optB88-vdW//rev-vdW-DF2 gives cyclo[CCCHCH(O)CHCH](ads) on Ir(100) (remark: the same calculation in rev-vdW-DF2 missed its lab check) a formation energy (gas-phase references: H₂O, CH₄, H₂) of 6.04 eV. optB88-vdW//rev-vdW-DF2 gives AlH(CH₃) on Al/Rh-terminated RhAl(110) with 3.0 preadsorbed PF₃ per nm² (supercell area of 1.01 nm²) (remark: the same calculation in rev-vdW-DF2 missed its lab check on clean surfaces; a bond is so stretched that an adsorbate may be little more than its pieces) a formation energy with respect to solid Al and gas-phase CH₄ of -1.35 eV and an adsorption energy relative to that on the clean surface (positive = destabilized) of 0.04 eV. HISS predicts that As on Al's site near the interface of Al2O3 on cation-terminated In0.5Ga0.5As(001) (5.8 Å into the amorphous Al2O3 from interface 1, the upper cation-terminated (001) face of In0.5Ga0.5As against Al2O3, at a site bonded to 5 O, Fermi level at the VBM of In0.5Ga0.5As, against grey As and fcc Al) (remark: one site in one model; includes a wider rearrangement of the stack; not converged with the cell's size; a hybrid's energy for a metal is a doubtful reference; not checked against measurements) has a formation energy (q = 0) of 5.62 eV. HSE06 predicts that a Si vacancy close to the SiO₂/strained Si₀.₅Ge₀.₅(001) interface (in-plane lattice constant of Si) (4.9 Å deep on the Si₀.₅Ge₀.₅ side of interface 1, 2 Ge + 2 Si nearest neighbours, E_F = E_VBM(Si₀.₅Ge₀.₅), referenced to elemental Si) (remark: one site in one model; a nearby site is lower; a lower state of another sort isn't counted; a broken-symmetry spin state; not checked against measurements) has a formation energy (q = 0) of 3.37 eV. HISS predicts that a-ZrO₂/a-Al₂O₃ interface with a nearby oxygen vacancy (3.2 Å deep in amorphous ZrO₂ measured from interface 1, site bonded to 3 Zr atoms, Fermi level at its own VBM, O₂ molecules as reservoir) (remark: one site in one model; not checked against measurements) has a formation energy (q = +1) of 1.16 eV and a formation energy (q = 0) of 6.17 eV. optB88-vdW//rev-vdW-DF2 gives HCO adsorbed on Ru(10-15) precovered with 1.8 (EtCp) per nm² (1.69 nm² cell) (remark: the same calculation in rev-vdW-DF2 missed its lab check on clean surfaces) a formation energy (gas-phase references: CH₄, H₂O, H₂) of 0.74 eV. r2SCAN predicts that a Si vacancy close to the SiO₂/strained Si₀.₇₅Ge₀.₂₅(001) interface (in-plane lattice constant of Si) (2.2 Å deep on the Si₀.₇₅Ge₀.₂₅ side of interface 1, 1 Ge + 3 Si nearest neighbours, E_F = E_VBM(Si₀.₇₅Ge₀.₂₅), referenced to elemental Si) (remark: one site in one model; includes a wider rearrangement of the stack; not checked against measurements) has a formation energy (q = 0) of 1.88 eV. DD-PBE0 gives amorphous indium gallium oxide (1:5 In:Ga) with one O replaced by N (on a threefold O site with Ga neighbors at 1.84, 1.91 and 1.95 Å in the pristine host, Fermi energy at the conduction band edge, with respect to ½N₂ and ½O₂) (remark: a learned potential made the glass; not checked against measurements, and a related check on crystals missed; one site in one model) a defect formation energy, q = +1 of 6.32 eV and a defect formation energy, q = -1 of 2.75 eV. rev-vdW-DF2 predicts that AlH(CH₃)(ads) on (Al,Ir)-terminated IrAl(110) (Ir precoverage = 15.6 atoms/nm²) (supercell area of 1.02 nm²) (remark: this method missed its lab check on clean surfaces; a bond is so stretched that an adsorbate may be little more than its pieces; an adsorbed state may be short-lived) has a formation energy with respect to solid Al and gas-phase CH₄ of -2.32 eV and an adsorption energy relative to that on the clean surface (positive = destabilized) of -0.49 eV. r2SCAN+rVV10//rev-vdW-DF2 gives SiH2CH3 adsorbed on Si-terminated CoSi2(111) precovered with 3.4 (EtCp) per nm² (1.49 nm² cell) (remark: the same calculation in rev-vdW-DF2 missed its lab check on clean surfaces; the layer has a lower arrangement that the search missed) a formation energy (gas-phase references: CH₄, SiH₄, H₂) of -0.33 eV. r2SCAN gives Ni on Si's site near the interface of pseudomorphic Si0.75Ge0.25 on Si(001) (1.9 Å into the Si from interface 1, at a site bonded to 4 Si, Fermi level at the VBM of Si0.75Ge0.25, against fcc Ni and Si) (remark: one site in one model; not checked against measurements) a formation energy (q = +2) of 2.11 eV, a formation energy (q = +1) of 1.82 eV, a formation energy (q = 0) of 1.66 eV, a formation energy (q = -1) of 1.92 eV and a formation energy (q = -2) of 2.53 eV. optB88-vdW//rev-vdW-DF2 predicts that CH on Al/Co-terminated CoAl(110) with 3.3 preadsorbed Al(CH₃) per nm² (supercell area of 0.91 nm²) (remark: the same calculation in rev-vdW-DF2 missed its lab check on clean surfaces) has a formation energy relative to CH₄(g) and H₂(g) of 0.94 eV and an adsorption energy relative to that on the clean surface (positive = destabilized) of 0.01 eV. RPBE//rev-vdW-DF2 predicts that CH3NCH adsorbed on Al/Cu-terminated η2-CuAl(001) (axes b < c < a) (remark: the same calculation in rev-vdW-DF2 missed its lab check) has a formation energy (gas-phase references: CH₄, NH₃, H₂) of 2.45 eV. optB88-vdW//rev-vdW-DF2 predicts that Cl-precovered Mo(110) (5.3 Cl per nm²) with adsorbed CH₃O (supercell area of 1.12 nm²) (remark: the same calculation in rev-vdW-DF2 missed its lab check on clean surfaces) has a formation energy (gas-phase references: CH₄, H₂O, H₂) of -0.22 eV and an adsorption energy relative to that on the clean surface (positive = destabilized) of 0.41 eV. RPBE//rev-vdW-DF2 gives Cl-precovered Rh(211) (5.6 Cl per nm²) with adsorbed CH₃O (supercell area of 1.07 nm²) (remark: the same calculation in rev-vdW-DF2 missed its lab check on clean surfaces) a formation energy (gas-phase references: CH₄, H₂O, H₂) of 1.95 eV and an adsorption energy relative to that on the clean surface (positive = destabilized) of 0.84 eV. r2SCAN predicts that a Si vacancy near the interface of a ZrO₂/SiO₂ stack on Si(001) (depth 1.7 Å into Si measured from interface 1, the upper Si(001) face facing SiO₂, site bonded to 4 Si, Fermi energy at the Si VBM, μ_Si referenced to Si) (remark: one site in one model; includes a wider rearrangement of the stack; not checked against measurements) has a formation energy (q = 0) of 3.38 eV and a formation energy (q = -1) of 3.76 eV.